the filling of voids (a learned potential's choice of filling) predicts that Er6AcIr2Po2 (Imm2, #44) (element: F) has a number of F atoms inserted per formula unit of 2.